Crystal, Symmetry, System, Functional, Enthalpy of formation [eV/atom]
potassium lithium tin nitride (K4LiSn2N3), #1, -, DFT-r2SCAN, -0.23
NbSeO4, #1, -, HSE06+D3, -1.78
strontium palladium antimonide (Sr3PdSb3), #12, no spin, DFT-r2SCAN, -1.03
magnesium tantalum oxide (MgTaO3), #2, -, DFT-r2SCAN, -2.89
yttrium cobalt vanadium nitride (Y2CoVN4), #12, -, DFT-HSE06, -1.21
nickel aluminum oxide (Ni2Al6O11), #2, -, r2SCAN+U, -2.93
copper zinc oxide (Cu3ZnO4), #8, -, DFT-r2SCAN, -0.95
CuSbTeS, Pnma, -, vdW-DF3-opt2, -0.16
manganese iridium silicide (MnIrSi), #189, -, DFT-r2SCAN, -0.68
copper gallium oxide (Cu2Ga2O5), #2, -, DFT-r2SCAN, -1.46
lanthanum tantalum niobium nitride (LaTa2NbN6), #12, -, DFT-r2SCAN, -1.32
bismuth vanadium oxide (BiV3O6), #12, -, r2SCAN+U+rVV10, -2.14
strontium magnesium vanadium fluoride (SrMgVF6), #15, -, r2SCAN+U, -3.66
ZrO(NO3)2 (zirconium dinitrate oxide), #15, -, r2SCAN+rVV10, -1.27
magnesium tin selenide (MgSnSe), #156, -, r2SCAN+rVV10, -0.92
gallium nitride (Ga2N), #17, -, DFT-r2SCAN, -0.40
tantalum beryllium carbide (Ta3Be12C10), #123, -, DFT-r2SCAN, -0.17
titanium nickel arsenide (Ti3Ni3As), #25, no spin, DFT-r2SCAN, -0.64
Mg4Te3S, #38, -, r2SCAN+rVV10, -1.11
Mo2SiO7, #5, -, r2SCAN+rVV10, -2.26
barium strontium tungsten oxide (Ba2SrWO6), #225, -, DFT-r2SCAN, -2.97
Y2CoSnO6, Ibca, -, r2SCAN+U+rVV10, -2.75
barium lanthanum niobium oxide (BaLaNbO5), #2, -, DFT-r2SCAN, -3.33
copper beryllium oxide (Cu2BeO4), #141, -, DFT-r2SCAN, -1.16
niobium germanide (Nb10Ge7), #162, -, DFT-r2SCAN, -0.52
intermetallic RaAg2Au4, #2, -, DFT-r2SCAN, -0.34
Zr2InSiN5, #60, -, DFT-r2SCAN, -1.21
Sm2CuO4, Cmce, -, r2SCAN+U, -2.97
calcium nickel indium oxide (CaNiIn2O5), #55, -, r2SCAN+U, -2.07
WTaAuTe4I, #12, no spin, r2SCAN+rVV10, -0.17
bismuth gold hafnium telluride (BiAuHfTe4), #12, -, r2SCAN+rVV10, -0.44
tin iridium oxide (SnIr2O7), #20, -, r2SCAN+rVV10, -1.10